Simulation summary

| Formula | Case | Functional | Remark | E_form at the most stable site (OH beside 2 trapped e⁻, q = -1) [eV] |
|---|---|---|---|---|
| H interstitial in amorphous In-Si-O (In:Si = 5:1) | realization no. 3 of the 155-atom cell, electron chemical potential at the CBM, atomic reference ½H2 | hybrid DFT (HSE06) | a learned potential made the glass; not checked against measurements; includes a lasting rearrangement of the glass | -0.54 |